Ru(0001) with a (2×2) O adlayer at quarter-monolayer coverage in hcp hollows, band of the C-H stretch of CH3 bonded to N (the lower in wavenumber of 2 such; one mode per cell) at the reacting site after the step SiMe3(NMe2) → SiMe3* + NMe2*, in-plane cell area of 1.0 nm² by rev-vdW-DF2 (remark: the product may have lower forms) → mean length of the stretching bonds 1.135 Å
5-layer stack of H-MoTe2 in AbA BcB AbA BcB CaC stacking, site order: bottom to top, uppercase = anion by rev-vdW-DF2 with spin-orbit coupling (remark: not checked against measurements) → theoretical band gap 0.7 eV